Computed values

OH-terminated amorphous Al2O3 (7.2 OH nm⁻²), Cl atom (no bond to the surface; accepting 2 H bonds from O) of reacted Si(nPr)Cl3 (split into C3H7Cl2Si (on O) and Cl (with no bond to the surface)), adsorbed at an areal density of 0.90/nm² | PBEsol ΔSCF on r2SCAN+rVV10 geometries (remark: its lab check passed, but had no case like this; one small patch, and a learned potential made the glass; the surface is metastable, as it has a lower form; other products may be lower) | Cl 2p3/2 core-electron binding energy (CEBE) from the adsorbate-free substrate's vacuum level on a scale anchored to one measured line 202.97 eV
bare Ir(111), Cl atom (bonded to Ga) of intact adsorbed GaCl3, coverage 0.98 per nm² | r2SCAN ΔSCF on r2SCAN+rVV10 geometries (remark: its lab check passed, but had no case like this; at best metastable, as a reacted form is lower; a charge-transfer final state, so the main line may lie higher) | Cl 2p3/2 binding energy (referenced to the Fermi level, calibrated to one measured line) 197.96 eV
(111)-oriented TiN with O on every N site of the next growth layer and H attached to one of every three such O atoms, Cl atom (bonded to B; accepting an H bond from O; one of 3 alike) of intact adsorbed BCl3, adsorbed at an areal density of 1.08/nm² | r2SCAN ΔSCF on r2SCAN+rVV10 geometries (remark: its lab check passed, but had no case like this; an idealized termination) | Cl 2p3/2 binding energy (referenced to the Fermi level, calibrated to one measured line) 199.32 eV
pristine NiSi(010) in the Pnma setting with b as the smallest lattice parameter, Cl atom (in Cl4Mo; bonded to Mo, and to 2 Ni of the surface) of reacted MoCl5 (split into Cl4Mo (on Ni and Si) and Cl (on Si)), adsorbed at an areal density of 0.89/nm² | r2SCAN ΔSCF on r2SCAN+rVV10 geometries (remark: its lab check passed, but had no case like this; the thin slab distorts; the surface is metastable, as it has a lower form; other products may be lower) | Cl 2p3/2 binding energy (referenced to the Fermi level, calibrated to one measured line) 198.43 eV
gaseous silicon tetrachloride (SiCl4), Cl atom (bonded to Si; one of 4 alike), molecule in vacuo | RPBE ΔSCF on r2SCAN+rVV10 geometries | Cl 2p3/2 core-electron binding energy (CEBE) relative to vacuum after calibration to a single measured line 206.60 eV | Cl 2p3/2 binding energy shift relative to Cl bonded to H in gas-phase HCl -0.79 eV
clean CoSi2(111) surface with Si–Co–Si trilayer termination, Cl atom (in ClHSi; bonded to Si) of reacted SiH2Cl2 (split into ClH2Si (on Co and Si) and Cl (on Co and Si)), adsorbed at an areal density of 0.91/nm² | RPBE ΔSCF on r2SCAN+rVV10 geometries (remark: its lab check passed, but had no case like this; other products may be lower) | Cl 2p3/2 binding energy (referenced to the Fermi level, calibrated to one measured line) 199.15 eV
clean anatase-TiO2(101) slab, Cl atom (bonded to Ti of the surface; one of 2 alike) of the adsorbed product of the step HfCl3* → HfCl2* + Cl* (earlier: HfCl4 dissociates at its bond to Cl), adsorbed at an areal density of 0.86/nm² | HSE06 ΔSCF on r2SCAN+rVV10 geometries (remark: its lab check passed, but had no case like this; the product may have lower forms) | Cl 2p3/2 core-electron binding energy (CEBE) from the adsorbate-free substrate's vacuum level on a scale anchored to one measured line 203.07 eV
bare monoclinic ZrO2(-111), Cl atom (in Cl2Hf; bonded to Hf) of the adsorbed product of the step HfCl3* → HfCl2* + Cl* (earlier: HfCl4 dissociates at its bond to Cl), coverage 0.75 per nm² | HSE06 ΔSCF on r2SCAN+rVV10 geometries (remark: its lab check passed, but had no case like this; the product may have lower forms) | Cl 2p3/2 core-electron binding energy (CEBE) from the adsorbate-free substrate's vacuum level on a scale anchored to one measured line 204.05 eV
bare RuAl(110), Cl atom (in Cl4W; bonded to W, and to Ru of the surface) of reacted WCl6 (split into Cl4W (on Al and Ru) and 2 × Cl (on Al and Ru)), coverage 1.00 per nm² | RPBE ΔSCF on r2SCAN+rVV10 geometries (remark: its lab check passed, but had no case like this; other products may be lower) | Cl 2p3/2 binding energy (referenced to the Fermi level, calibrated to one measured line) 198.80 eV
bare, unpassivated (-111) surface of the monoclinic polymorph of HfO2, Cl atom (in Cl3Si; bonded to Si) of reacted SiCl4 (split into Cl3Si (on Hf and O) and Cl (on Hf)), adsorbed at an areal density of 0.76/nm² | HSE06 ΔSCF on r2SCAN+rVV10 geometries (remark: its lab check passed, but had no case like this; other products may be lower) | Cl 2p3/2 core-electron binding energy (CEBE) from the adsorbate-free substrate's vacuum level on a scale anchored to one measured line 205.87 eV
bare (001) surface of C54-TiSi2, Cl atom (bonded to Hf, and to Ti of the surface; one of 3 alike) of intact adsorbed HfCl4, adsorbed at an areal density of 0.64/nm² | r2SCAN ΔSCF on r2SCAN+rVV10 geometries (remark: its lab check passed, but had no case like this; the thin slab distorts; the surface is metastable, as it has a lower form; partly dissociated, with a bond stretched by over 18%) | Cl 2p3/2 binding energy (referenced to the Fermi level, calibrated to one measured line) 199.08 eV
Si(100)-(2×1), with one F on each dimer atom, Cl atom (bonded to Si of the surface) of reacted SiHCl3 (split into Cl2FHSi (with F from the slab, with no bond to the surface) and Cl (on Si)), coverage 0.85 per nm² | r2SCAN ΔSCF on r2SCAN+rVV10 geometries (remark: its lab check passed, but had no case like this; other products may be lower) | Cl 2p3/2 core-electron binding energy (CEBE) from the adsorbate-free substrate's vacuum level on a scale anchored to one measured line 205.09 eV